[Cu(NO2)(H2O)5]⁺(aq), octahedral, doublet, ligand bound by 1 N; ligand, in any protonation state: nitrite by B3LYP-D4/C-PCM with no outer waters -> harmonic wavenumber of the highest-frequency mode 3841 cm-1
[AuBr4]⁻ dissolved in water, S = 0 state in square-planar geometry by B3LYP-D4/C-PCM with no outer waters -> harmonic wavenumber of the highest-frequency mode 230 cm-1
aqueous [Hf(C2H5NO2)(OH)2(H2O)3]²⁺, distorted pentagonal bipyramidal, singlet, ligand bound by 2 carboxyl O, protonated at amine N; ligand, in any protonation state: glycinate by B3LYP-D4/C-PCM with no outer waters -> harmonic wavenumber of the highest-frequency mode 3910 cm-1
aqueous C10H16N2O8, singlet, protonated at amine N ×2 and carboxyl O ×2; ligand, in any protonation state: ethylenediaminetetraacetate by B3LYP-D4/C-PCM with no outer waters -> harmonic wavenumber of the highest-frequency mode 3689 cm-1
[Ir(NH3)5(H2O)]⁴⁺ in aqueous solution, oct., spin mult. 2 by B3LYP-D4/C-PCM with no outer waters -> harmonic wavenumber of the highest-frequency mode 3705 cm-1
aqueous [Ga(HO2)3(H2O)2], trigonal bipyramidal, singlet, ligand bound by 3 O, protonated at O ×3; ligand, in any protonation state: peroxide by B3LYP-D4/C-PCM with no outer waters -> harmonic wavenumber of the highest-frequency mode 3776 cm-1
[WO2F4]²⁻ anion in water, oct., spin mult. 1 by B3LYP-D4/C-PCM with no outer waters -> harmonic wavenumber of the highest-frequency mode 932 cm-1
[Ir(OH)4(H2O)2]⁻ dissolved in water, oct., spin mult. 1 by B3LYP-D4/C-PCM with no outer waters -> harmonic wavenumber of the highest-frequency mode 3782 cm-1
[Fe(H3SiO4)2(H2O)4]⁺(aq), octahedral, sextet, ligand bound by 2 O, protonated at O ×6; ligand, in any protonation state: silicate by B3LYP-D4/C-PCM with no outer waters -> harmonic wavenumber of the highest-frequency mode 3816 cm-1
[CoCl4(OH)]²⁻ anion in water, trigonal bipyramidal, quintet by B3LYP-D4/C-PCM with no outer waters -> harmonic wavenumber of the highest-frequency mode 3716 cm-1
aqueous [CeCl(OH)(H2O)6]²⁺, dodecahedral, singlet by B3LYP-D4/C-PCM with no outer waters -> harmonic wavenumber of the highest-frequency mode 3826 cm-1
[RuF6(H2O)] dissolved in water, pentagonal bipyramidal, triplet by B3LYP-D4/C-PCM with no outer waters -> harmonic wavenumber of the highest-frequency mode 3682 cm-1
aqueous [NbO2(OH)3]²⁻, distorted trigonal bipyramidal, singlet by B3LYP-D4/C-PCM with no outer waters -> harmonic wavenumber of the highest-frequency mode 3815 cm-1
aqueous [BiF2(OH)(H2O)2], distorted square pyramidal, singlet by B3LYP-D4/C-PCM with no outer waters -> harmonic wavenumber of the highest-frequency mode 3828 cm-1
aqueous [MoO2(H3SiO4)2(H2O)2], distorted octahedral, singlet, ligand bound by 2 O, protonated at O ×6; ligand, in any protonation state: silicate by B3LYP-D4/C-PCM with no outer waters -> harmonic wavenumber of the highest-frequency mode 3812 cm-1
dication [Ru(C2HO4)(H2O)5]²⁺ in water, octahedral, doublet, ligand bound by 1 carboxyl O, protonated at carboxyl O; ligand, in any protonation state: oxalate by B3LYP-D4/C-PCM with no outer waters -> harmonic wavenumber of the highest-frequency mode 3781 cm-1
dication [La(NH3)(OH)(H2O)7]²⁺ in water, tricapped trigonal prismatic, singlet by B3LYP-D4/C-PCM with no outer waters -> harmonic wavenumber of the highest-frequency mode 3839 cm-1
[MoO2(H2PO4)(OH)(H2O)2] dissolved in water, distorted octahedral, singlet, ligand bound by 1 phosphoryl O, protonated at phosphoryl O ×2; ligand, in any protonation state: phosphate by B3LYP-D4/C-PCM with no outer waters -> harmonic wavenumber of the highest-frequency mode 3796 cm-1
aqueous [Ni(NH2O)(H2O)5]⁺, octahedral, triplet, ligand bound by 1 amine N; ligand, in any protonation state: hydroxylamine by B3LYP-D4/C-PCM with no outer waters -> harmonic wavenumber of the highest-frequency mode 3826 cm-1
aqueous [Ga(CH4N2S)(H2O)5]³⁺ ion, octahedral, singlet, ligand bound by 1 S; ligand, in any protonation state: thiourea by B3LYP-D4/C-PCM with no outer waters -> harmonic wavenumber of the highest-frequency mode 3788 cm-1
[ZnCl4]²⁻ anion in water, tetrahedral, spin multiplicity 1 by B3LYP-D4/C-PCM with no outer waters -> harmonic wavenumber of the highest-frequency mode 257 cm-1
dication [Ru(C2H3N3)(OH)(H2O)4]²⁺ in water, octahedral, doublet, ligand bound by 1 ring N, protonated at ring N; ligand, in any protonation state: 1,2,4-triazole by B3LYP-D4/C-PCM with no outer waters -> harmonic wavenumber of the highest-frequency mode 3803 cm-1
aqueous [Pd(C3H2O4)(H2O)2], square planar, singlet, ligand bound by 2 carboxyl O; ligand, in any protonation state: malonate by B3LYP-D4/C-PCM with no outer waters -> harmonic wavenumber of the highest-frequency mode 3783 cm-1
[Cd(OH)4]²⁻ anion in water, tetrahedral, spin multiplicity 1 by B3LYP-D4/C-PCM with no outer waters (remark: a structure keeps a stray imaginary mode) -> harmonic wavenumber of the highest-frequency mode 3804 cm-1
[Fe(C4H5NO4)(H2O)3]⁺(aq), octahedral, sextet, ligand bound by 1 amine N and 2 carboxyl O; ligand, in any protonation state: L-aspartate by B3LYP-D4/C-PCM with no outer waters -> harmonic wavenumber of the highest-frequency mode 3810 cm-1
[GeF3(OH)2]⁻ dissolved in water, five-coordinate TBP, S = 0 by B3LYP-D4/C-PCM with no outer waters -> harmonic wavenumber of the highest-frequency mode 3784 cm-1
[Hf(C2H4NO2)(OH)5]²⁻ anion in water, pentagonal bipyramidal, singlet, ligand bound by 1 amine N and 1 carboxyl O; ligand, in any protonation state: glycinate by B3LYP-D4/C-PCM with no outer waters -> harmonic wavenumber of the highest-frequency mode 3838 cm-1
aqueous [HfF(OH)3(H2O)2], distorted octahedral, singlet by B3LYP-D4/C-PCM with no outer waters -> harmonic wavenumber of the highest-frequency mode 3854 cm-1
aqueous [Ge(C6H4O2)(OH)2(H2O)], trigonal bipyramidal, singlet, ligand bound by 2 phenolic O; ligand, in any protonation state: catecholate by B3LYP-D4/C-PCM with no outer waters -> harmonic wavenumber of the highest-frequency mode 3791 cm-1
aqueous [Co(C5H7O2)(H2O)4]²⁺, octahedral, quintet, ligand bound by 2 carbonyl O; ligand, in any protonation state: acetylacetonate by B3LYP-D4/C-PCM with no outer waters (remark: a ligand is largely a radical, so the oxidation state is only formal) -> harmonic wavenumber of the highest-frequency mode 3824 cm-1
[Cu(C3H4N2)2]⁺(aq), linear, singlet, ligand bound by 2 ring N, protonated at ring N ×2; ligand, in any protonation state: imidazole by B3LYP-D4/C-PCM with no outer waters -> harmonic wavenumber of the highest-frequency mode 3597 cm-1
aqueous [ZrCl(OH)3(H2O)2], distorted octahedral, singlet by B3LYP-D4/C-PCM with no outer waters -> harmonic wavenumber of the highest-frequency mode 3842 cm-1